DFT results

CsLaMnSe3 (No. 63) / r2SCAN+rVV10 / current spin polarization along the optimal direction: 0.0 % / maximum altermagnetic spin splitting: 0.00 eV / mean altermagnetic band splitting: 0.000 eV